Simulation summary

Task: estimate the DFT (PBEsol) result for L11 NiCu (remark: doubtful: the average over energy may be far from the value at the Fermi level itself, and can even change the other way).
Answer: average DOS within approximately ±0.2 eV of the Fermi level 0.904 states/eV per atom

Q: What does AM05 give for C15 ZrV2 (+1% biaxial strain in the (110) plane, other dimensions held)?
A: The average DOS within approximately ±0.2 eV of the Fermi level is 1.994 states/eV per atom.

Q: What does WC give for an atomically thin sheet of ordered ReS1.5Se0.5 (on the lattice of W2S3Se)?
A: The average DOS within approximately ±0.2 eV of the Fermi level is 0.353 states/eV per atom.

Q: What does DFT (r2SCAN) give for monoclinic Ge2 Si4 W3 (C2/m, #12) (remark: doubtful)?
A: The average DOS within approximately ±0.2 eV of the Fermi level is 0.092 states/eV per atom.

Q: What does DFT (PBE) give for cubic Al1 Bi2 O6 Ti1 (Fm-3m, #225) (remark: doubtful)?
A: The average DOS within approximately ±0.2 eV of the Fermi level is 0.344 states/eV per atom.

Q: What does DFT (LDA) give for corundum-type Ti2O3 (R-3c) (+1% uniaxial strain along [11-20]) (remark: doubtful)?
A: The average DOS within approximately ±0.2 eV of the Fermi level is 0.420 states/eV per atom.

Q: What does GFN1-xTB (tight binding) give for GeSi4C4Sn (Imm2) (-2% biaxial strain in the (001) plane)?
A: The average DOS within approximately ±0.2 eV of the Fermi level is 0.177 states/eV per atom, the E_strain is 8.674 meV per atom and the mean biaxial stress (tension positive) is -5.363 GPa.

Task: estimate the TPSS result for rhombohedral C1 N3 Ti2 Zr2 (R-3m, #166) (+1.5% biaxial strain in the (0001) plane).
Answer: average DOS within approximately ±0.2 eV of the Fermi level 0.347 states/eV per atom

Task: estimate the revPBE result for Fe6CoPt (P4/mmm) (-1% uniaxial strain along [110]).
Answer: average DOS within approximately ±0.2 eV of the Fermi level 0.618 states/eV per atom, spin polarization P close to the Fermi level -46.56 % and maximum spin magnetic moment on a single atom 2.722 μB

Task: estimate the BLYP result for tetragonal Al4 Cu1 Rh1 (I422, #97) (-1% uniaxial strain along [001]) (remark: doubtful: the k-mesh, or the interpolation on it, may be too coarse).
Answer: average DOS within approximately ±0.2 eV of the Fermi level 0.376 states/eV per atom

Task: estimate the r2SCAN+rVV10 result for hexagonal Mo1 Re1 S4 (P-6m2, #187).
Answer: average DOS within approximately ±0.2 eV of the Fermi level 0.544 states/eV per atom

Q: What does AM05 give for rhombohedral F1 O1 Ti1 (R-3m, #166) (-1% biaxial strain in the (0001) plane)?
A: The average DOS within approximately ±0.2 eV of the Fermi level is 0.736 states/eV per atom, the spin polarization P close to the Fermi level is 93.80 % and the maximum spin magnetic moment on a single atom is 0.915 μB.

Task: estimate the DFT (PBE) result for orthorhombic ordered W0.5Mo0.5C (Pmm2, #25) (+3.38% shear strain between [100] and [010]).
Answer: average DOS within approximately ±0.2 eV of the Fermi level 0.189 states/eV per atom and mean carrier speed at the Fermi energy 5.042 10⁵ m/s

Q: What does RPBE give for rhombohedral C1 Si3 (R3m, #160)?
A: The average DOS within approximately ±0.2 eV of the Fermi level is 0.174 states/eV per atom and the mean carrier speed at the Fermi energy is 6.460 10⁵ m/s.

Q: What does DFT (LDA) give for monoclinic Se2 Te2 V1 Zr1 (Pm, #6)?
A: The average DOS within approximately ±0.2 eV of the Fermi level is 0.573 states/eV per atom, the spin polarization P close to the Fermi level is 57.31 % and the maximum spin magnetic moment on a single atom is 1.537 μB.

Task: estimate the DFT (r2SCAN) result for tetragonal Bi1 O4 V1 (P-4m2, #115) (on the lattice of BiTaO4).
Answer: average DOS within approximately ±0.2 eV of the Fermi level 0.346 states/eV per atom and maximum spin magnetic moment on a single atom 0.918 μB